First-principles data

| crystal | system | functional | separation of the hydrogen and fluorine atoms between which the reaction forms a bond [Å] | Mayer bond order of the H–F bond formed in the reaction |
|---|---|---|---|---|
| entrance-channel complex of the gas-phase Ta(NH2)3F2 + NH3 → Ta(NH2)4F + HF protolysis | in the singlet electronic state | ωB97X-D3(BJ) | 2.35 | 0.00 |